First-principles data

Crystal & System & Theory & Remark & Standard deviation of the initial-state Zn 1s core-level shift across atoms [eV] & Most negative Zn 1s core-level binding-energy shift from the average (initial-state approximation) [eV] & Maximum initial-state Zn 1s binding-energy shift relative to the mean over these atoms [eV] \\
\hline
amorphous InGaZnO₄ & 24 Zn atoms, quenched, defect-free, sample ID 7 & r2SCAN & not checked against measurements; a learned potential made the glass & 0.31 & -0.57 & 0.58 \\
a-In–Ga–Zn–O with cation ratio In:Ga:Zn = 1:2:1 & 18 Zn atoms, quenched, defect-free, sample ID 2 & r2SCAN & not checked against measurements; a learned potential made the glass & 0.22 & -0.29 & 0.48 \\